Calculated properties

Cl substituting for Sc at the Σ5 (310)[001] symmetric tilt grain boundary in L12 Al3Sc (one solute atom per 1.06 nm²) was studied in GGA-PBEsol (remark: not checked against measurements), where its segregation energy at the most stable site, relative to a substitutional site in bulk Al3Sc (negative = favorable segregation) equals -1.51 eV.